First-principles data

r2SCAN+rVV10 predicts that SiMe3(OH) adsorbed on Ru(0001), with a full layer of H in fcc hollows (associative (non-dissociative) adsorption at 0.99 nm⁻²) has a deformation energy of the surface of 0.01 eV, a deformation energy of the adsorbate of 0.01 eV, an interaction energy of the deformed adsorbate and surface of -0.47 eV and a nonlocal dispersion term of the adsorption energy of -0.35 eV.
r2SCAN+rVV10 gives atomic H adsorbed on GaN(0001), with H on three in four of the top Ga atoms (adsorbate density 0.95 nm^-2) (remark: the slab has an unscreened polarization field; at best metastable, as a reacted form is lower in r2SCAN+rVV10; a bond of the surface opens) a deformation energy of the surface of 2.55 eV, an interaction energy of the deformed adsorbate and surface of -3.59 eV, a nonlocal dispersion term of the adsorption energy of 0.01 eV, a zero-point energy change on adsorption of 0.32 eV and a highest harmonic wavenumber of the adsorbate of 3265 cm-1.
r2SCAN+rVV10 predicts that InMe3 adsorbed on α-cristobalite SiO2(101) with 2.4 OSiMe3 and 2.4 OH per nm² (associative (non-dissociative) adsorption at 0.61 nm⁻²) (remark: distant slab atoms move, so it may depend on the cell's size; one of several forms of this termination) has a deformation energy of the surface of 0.35 eV, a deformation energy of the adsorbate of 0.08 eV, an interaction energy of the deformed adsorbate and surface of -1.15 eV and a nonlocal dispersion term of the adsorption energy of -0.59 eV.
r2SCAN+rVV10 predicts that TMA on the clean IrO2(110) surface (associative (non-dissociative) adsorption at 0.83 nm⁻²) (remark: the thin slab distorts; at best metastable, as a reacted form is lower in r2SCAN+rVV10) has a deformation energy of the surface of 0.20 eV, a deformation energy of the adsorbate of 0.63 eV, an interaction energy of the deformed adsorbate and surface of -3.09 eV and a nonlocal dispersion term of the adsorption energy of -0.50 eV.
r2SCAN+rVV10 predicts that CF3 on clean W(110) (associative (non-dissociative) adsorption at 0.88 nm⁻²) (remark: at best metastable, as a reacted form is lower in r2SCAN+rVV10) has a deformation energy of the surface of 0.08 eV, a deformation energy of the adsorbate of 0.92 eV, an interaction energy of the deformed adsorbate and surface of -3.61 eV, a nonlocal dispersion term of the adsorption energy of -0.29 eV, a zero-point energy change on adsorption of 0.00 eV and a highest harmonic wavenumber of the adsorbate of 1141 cm-1.
r2SCAN+rVV10 predicts that trisilylamine adsorbed on Si(111), with one CH3 on each top Si atom (associative (non-dissociative) adsorption at 0.87 nm⁻²) has a deformation energy of the surface of 0.00 eV, a deformation energy of the adsorbate of 0.01 eV, an interaction energy of the deformed adsorbate and surface of -0.39 eV and a nonlocal dispersion term of the adsorption energy of -0.27 eV.
r2SCAN+rVV10 predicts that Ti(OMe)4 adsorbed on fluorinated α-Al2O3(0001), with 15.3 bridging F per nm² (associative (non-dissociative) adsorption at 0.73 nm⁻²) has a deformation energy of the surface of 0.03 eV, a deformation energy of the adsorbate of 0.04 eV, an interaction energy of the deformed adsorbate and surface of -0.63 eV and a nonlocal dispersion term of the adsorption energy of -0.41 eV.
r2SCAN+rVV10 gives O/rutile-GeO2(110) (clean surface) (adsorbate density 0.93 nm^-2) a deformation energy of the surface of 1.86 eV, an interaction energy of the deformed adsorbate and surface of -3.58 eV, a nonlocal dispersion term of the adsorption energy of -0.13 eV, a zero-point energy change on adsorption of 0.09 eV and a highest harmonic wavenumber of the adsorbate of 826 cm-1.